Simulation summary

Compound & Symmetry & System & Theory & Calculated electronic band gap [eV] & lab value \\
\hline
hafnium oxide(100) & P4$_2$/nmc, #137 & t$_{film}$ = 3.6 Å & HSE06@PBE & 5.6 & HfO2 (phase not stated): band gap 6.0 eV (gate oxide) \\